Calculated properties

Q: What does PBE0-D3(BJ) give for the gas-phase reaction Cu(hfac)(thf) → Cu(hfac) + THF (hfac: hexafluoroacetylacetonato, thf: tetrahydrofuran)?
A: The length of the Cu-O bond to the dissociating ligand before dissociation is 1.915 angstrom, the Σ(Wiberg-Mayer bond orders) to the leaving ligand is 0.24, the relaxed force constant of the cleaved bond, before cleavage is 132 N/m, the net Bader charge on the leaving group in the reactant is 0.09 e and the electronic bond dissociation energy without fragment relaxation is 132 kJ mol⁻¹.

Q: What does PBE0-D3(BJ) give for the gas-phase reaction Cu(nacnac)(thf) → Cu(nacnac) + THF (nacnac: N,N'-dimethyl-2,4-pentanediiminato, thf: tetrahydrofuran)?
A: The length of the Cu-O bond to the dissociating ligand before dissociation is 2.113 angstrom, the Σ(Wiberg-Mayer bond orders) to the leaving ligand is 0.14, the relaxed force constant of the cleaved bond, before cleavage is 45 N/m, the net Bader charge on the leaving group in the reactant is 0.03 e and the electronic bond dissociation energy without fragment relaxation is 60 kJ mol⁻¹.